Simulation summary

Within PBEsol, Pt₇IrGe₂Si₆ (Pm) (remark: doubtful: it includes the strain energy of another functional's geometry) is found to have a heat of formation of -0.68 eV per atom. Ti₄CP₂ (P6̄2m) was studied in SCAN (remark: doubtful: it includes the strain energy of another functional's geometry), where its heat of formation equals -1.18 eV per atom. ScGa2AlO6 (Cm) was studied in PBEsol, where its heat of formation equals -2.64 eV per atom. Within PBE+D3(BJ), MoZrS₄ (P6̄m2) is found to have a heat of formation of -1.15 eV per atom. Within PBEsol, SnIn₅ (R32) is found to have a heat of formation of 0.01 eV per atom. Within PBEsol, AlGa₃In₂P₆ (Cm) is found to have a heat of formation of -0.34 eV per atom. Hf₂AlKO₆ (P4/mmm) was studied in PBEsol, where its heat of formation equals -2.55 eV per atom. Within PBE+D3(BJ), PbZnTe2 (P-6m2) is found to have a heat of formation of -0.10 eV per atom. Within PW91, Ta₂O₅ (Cmmm) (remark: doubtful: it includes the strain energy of another functional's geometry) is found to have a heat of formation of -2.88 eV per atom. Experimentally, Ta2O5 (β, orthorhombic) has a formation enthalpy of -2045.3 kJ/mol. GeInSbSe4 (I-4m2) was studied in PBE, where its heat of formation equals -0.22 eV per atom. ZrTiSn2Te8 (P2/m) was studied in PBEsol (remark: doubtful: it includes the strain energy of another functional's geometry), where its heat of formation equals -0.41 eV per atom. Al₂GaInO₆ (P3̄m1) was studied in r2SCAN (remark: doubtful: it includes the strain energy of another functional's geometry), where its heat of formation equals -2.63 eV per atom.